First-principles data

* Ta<sub>3</sub>Si [P4<sub>2</sub>/n], (110) face: the study of adsorption in HSE06+D4 (starting from r2SCAN's structures) ΔE_H* (HSE06+D4) -1.13 eV, ΔE_N* (HSE06+D4) -1.96 eV, difference in adsorption energies ΔE<sub>ads</sub>(H) − ΔE<sub>ads</sub>(N) from D4-corrected HSE06 0.82 eV
* TiV<sub>8</sub> [I4/mmm], (110) face: the study of adsorption in HSE06+D4 (starting from r2SCAN's structures) ΔE_H* (HSE06+D4) -1.12 eV, OH adsorption energy (HSE06+D4) -2.19 eV, difference in adsorption energies (H minus OH) at the HSE06-D4 level 1.07 eV
* Cd<sub>2</sub>Al<sub>2</sub>O<sub>5</sub> [R3m], (11-20) face: the study of adsorption in HSE06+D4 (starting from r2SCAN's structures) (remark: at this coverage) ΔE_H* (HSE06+D4) -0.849 eV
* HfZr<sub>2</sub>Sb [I-4], (110) face: the study of adsorption in HSE06+D4 (starting from r2SCAN's structures) ΔE_H* (HSE06+D4) -1.38 eV, OH adsorption energy (HSE06+D4) -2.52 eV, difference in adsorption energies (H minus OH) at the HSE06-D4 level 1.14 eV
* Ru<sub>2</sub>B<sub>3</sub> [P6<sub>3</sub>/mmc], (10-10) face: the study of adsorption in HSE06+D4 (starting from r2SCAN's structures) ΔE_H* (HSE06+D4) -0.68 eV, CO adsorption energy (HSE06+D4) -2.61 eV, difference in adsorption energies (H minus CO) at the HSE06-D4 level 1.93 eV
* TiIr<sub>3</sub>Al<sub>2</sub> [P4/mmm], (103) face: the study of adsorption in HSE06+D4 (starting from r2SCAN's structures) ΔE_H* (HSE06+D4) -1.24 eV, ΔE_S* (HSE06+D4) -3.15 eV, difference in adsorption energies ΔE<sub>ads</sub>(H) − ΔE<sub>ads</sub>(S) from D4-corrected HSE06 1.91 eV
* Hf2Ni2Si3 [Cmcm], (010) surface: the study of adsorption in HSE06+D4 (starting from r2SCAN's structures) ΔE_H* (HSE06+D4) -0.04 eV, ΔE_S* (HSE06+D4) -2.04 eV, difference in adsorption energies ΔE<sub>ads</sub>(H) − ΔE<sub>ads</sub>(S) from D4-corrected HSE06 2.00 eV
* ScSbS<sub>3</sub> [Pnma], (001) face, slab: large: the study of adsorption in HSE06+D4 (starting from r2SCAN+rVV10's structures) ΔE_H* (HSE06+D4) 1.06 eV
* lead sesquioxide [P2<sub>1</sub>/c], (100) face: the study of adsorption in HSE06+D4 (starting from r2SCAN+rVV10's structures) ΔE_H* (HSE06+D4) -1.02 eV
* Hf<sub>3</sub>Ta<sub>2</sub>Ge<sub>3</sub> [P6<sub>3</sub>/mcm], (0001) face: the study of adsorption in HSE06+D4 (starting from r2SCAN's structures) ΔE_H* (HSE06+D4) -1.76 eV
* BaCu4As2 [R-3m], (0001) surface: the study of adsorption in HSE06+D4 (starting from r2SCAN's structures) ΔE_H* (HSE06+D4) -0.64 eV, CO adsorption energy (HSE06+D4) -0.45 eV, difference in adsorption energies (H minus CO) at the HSE06-D4 level -0.19 eV
* half-Heusler LiAlSi, (110) face: the study of adsorption in HSE06+D4 (starting from r2SCAN's structures) (remark: at this coverage) ΔE_H* (HSE06+D4) -0.14 eV
* Ti<sub>3</sub>AlC<sub>4</sub> [Pm-3m], (100) face: the study of adsorption in HSE06+D4 (starting from r2SCAN's structures) (remark: on one of two sides that nearly tie) ΔE_H* (HSE06+D4) -1.52 eV, difference in adsorption energies ΔE<sub>ads</sub>(H) − ΔE<sub>ads</sub>(S) from D4-corrected HSE06 0.54 eV
* Zr<sub>3</sub>O [P6<sub>3</sub>22], (11-21) face: the study of adsorption in HSE06+D4 (starting from r2SCAN's structures) (remark: on one of two sides that nearly tie) ΔE_H* (HSE06+D4) -1.42 eV
* Zr<sub>2</sub>Mo<sub>2</sub>C<sub>3</sub> [C2/m], (31-1) face: the study of adsorption in HSE06+D4 (starting from r2SCAN's structures) ΔE_H* (HSE06+D4) -1.10 eV, ΔE_Cl* (HSE06+D4) -2.57 eV, difference in adsorption energies ΔE<sub>ads</sub>(H) − ΔE<sub>ads</sub>(Cl) from D4-corrected HSE06 1.47 eV
* NiCdBi [F-43m], (110) face: the study of adsorption in HSE06+D4 (starting from r2SCAN's structures) ΔE_H* (HSE06+D4) -0.301 eV
* CdBe4Te5 [I-4m2], (1110) surface: the study of adsorption in HSE06+D4 (starting from r2SCAN+rVV10's structures) (remark: at this coverage) ΔE_H* (HSE06+D4) 1.27 eV
* MgRuB [Fddd], (111) surface: the study of adsorption in HSE06+D4 (starting from r2SCAN's structures) (remark: on one of two sides that nearly tie) ΔE_H* (HSE06+D4) -1.22 eV
* Y<sub>2</sub>NiZn [Fm-3m], (110) face: the study of adsorption in HSE06+D4 (starting from r2SCAN's structures) ΔE_H* (HSE06+D4) -0.97 eV, CH<sub>3</sub> adsorption energy (HSE06+D4) -0.28 eV, difference in adsorption energies (H minus CH<sub>3</sub>) at the HSE06-D4 level -0.69 eV
* wurtz-kesterite copper zinc silicon sulfide, (010) face: the study of adsorption in HSE06+D4 (starting from r2SCAN's structures) ΔE_H* (HSE06+D4) 1.49 eV
* Zr2GaC [P63/mmc], (10-10) surface: the study of adsorption in HSE06+D4 (starting from r2SCAN's structures) ΔE_H* (HSE06+D4) -0.96 eV
* WRh<sub>3</sub> [P6<sub>3</sub>/mmc], (0001) face: the study of adsorption in HSE06+D4 (starting from r2SCAN's structures) ΔE_H* (HSE06+D4) -1.02 eV
* Ca<sub>4</sub>As<sub>2</sub>S [I-42d], (100) face: the study of adsorption in HSE06+D4 (starting from r2SCAN's structures) (remark: at this coverage) ΔE_H* (HSE06+D4) 0.52 eV
* Hf<sub>3</sub>TiN<sub>4</sub> [R-3m], (01-18) face: the study of adsorption in HSE06+D4 (starting from r2SCAN's structures) ΔE_H* (HSE06+D4) -0.75 eV
* Cr<sub>8</sub>O<sub>21</sub> [P-1], (012) face: the study of adsorption in HSE06+D4 (starting from r2SCAN's structures) ΔE_H* (HSE06+D4) -1.22 eV
* Sr3Co2O6 [R-3c], (11-20) surface: the study of adsorption in HSE06+D4 (starting from r2SCAN's structures) ΔE_H* (HSE06+D4) -1.65 eV
* Ti<sub>4</sub>SiC<sub>2</sub> [Cmcm], (130) face: the study of adsorption in HSE06+D4 (starting from r2SCAN's structures) ΔE_H* (HSE06+D4) -1.49 eV
* Ti3MoB4 [Pm], (101) surface: the study of adsorption in HSE06+D4 (starting from r2SCAN's structures) ΔE_H* (HSE06+D4) -1.608 eV
* Ca<sub>5</sub>Al<sub>2</sub>Sb<sub>6</sub> [Pbam], (110) face, slab: large: the study of adsorption in HSE06+D4 (starting from r2SCAN+rVV10's structures) ΔE_H* (HSE06+D4) -0.52 eV
* parkerite-type Rh<sub>3</sub>Bi<sub>2</sub>S<sub>2</sub>, (001) face: the study of adsorption in HSE06+D4 (starting from r2SCAN's structures) ΔE_H* (HSE06+D4) 0.25 eV, CO adsorption energy (HSE06+D4) -0.91 eV, difference in adsorption energies (H minus CO) at the HSE06-D4 level 1.16 eV
* Zr5GeSb3 [P63/mcm], (10-10) surface: the study of adsorption in HSE06+D4 (starting from r2SCAN's structures) ΔE_H* (HSE06+D4) -1.19 eV, ΔE_S* (HSE06+D4) -3.11 eV, difference in adsorption energies ΔE<sub>ads</sub>(H) − ΔE<sub>ads</sub>(S) from D4-corrected HSE06 1.92 eV
* HfTi<sub>2</sub>N [C2/m], (001) face: the study of adsorption in HSE06+D4 (starting from r2SCAN's structures) ΔE_H* (HSE06+D4) -1.67 eV, ΔE_N* (HSE06+D4) -3.51 eV, difference in adsorption energies ΔE<sub>ads</sub>(H) − ΔE<sub>ads</sub>(N) from D4-corrected HSE06 1.836 eV